Calculated properties

Compound & Space group & System & Method & Remark & ΔEf [eV] \\
\hline
ordered Ga₁.₅Al₀.₅NAs & Pm & Al_As⁰ center (next to 1 Al and 3 Ga), 32-atom supercell, referenced to the pure elements & r²SCAN & - & 1.88 \\
ordered WVS₂.₅Te₁.₅ & Pm & Va_W⁰ center (4-fold site), 24-atom supercell, referenced to the pure elements & HSE06+D3(BJ) & doubtful: it includes the strain energy of another functional's geometry & 3.74 \\
HfO₃Sr & R3̄c & Sr_Hf⁰ center, 40-atom supercell, referenced to the pure elements & TM & doubtful: it includes the strain energy of another functional's geometry & 9.21 \\
CdZn5Te6 & R3 & neutral Te vacancy (site 3 of 4), 24-atom cell, from the pure elements & PBEsol & - & 3.09 \\
ordered SnS₁.₅Te₀.₅ & P3m1 & v_S⁰ center (site 5 of 6), 48-atom supercell, referenced to the pure elements & rVV10 & - & 1.41 \\
C₂GeHf₄S & P6̄m2 & v_Hf⁰ center (site 2 of 2), 32-atom supercell, referenced to the pure elements & PBEsol & doubtful & 5.07 \\
CdHg4SSe4 & Imm2 & neutral Se vacancy (site 2 of 4), 30-atom cell, from the pure elements & HSE06 & doubtful: it includes the strain energy of another functional's geometry & 2.11 \\
ordered Ba₀.₂₅Ca₀.₇₅Al₂ & Cm & v_Al⁰ center (site 1 of 6), 36-atom supercell, referenced to the pure elements & r²SCAN+SOC & doubtful: it includes the strain energy of another functional's geometry & 0.89 \\
Br₄RaSr & R3̄m & Raᵢ⁰ center, 24-atom supercell, referenced to the pure elements & r²SCAN & - & 2.03 \\
BiO₄Ta & Pnc2 & Bi_Ta⁰ center, 24-atom supercell, referenced to the pure elements & r²SCAN & - & 7.87 \\
In5AlP5As & Cm & neutral O interstitial, 36-atom cell, from the pure elements & optB88-vdW & doubtful: it includes the strain energy of another functional's geometry & -2.49 \\
AgNi₈Y₃ & Cm & Y_Ni⁰ center (site 2 of 4), 36-atom supercell, referenced to the pure elements & HSE06 & doubtful: it includes the strain energy of another functional's geometry & 2.24 \\